First-principles data

Within r²SCAN, GaNi2Lu6(101) (space group Immm, no. 71) (spin polarisation off) is found to have a surface energy of 1.3 J/m^2.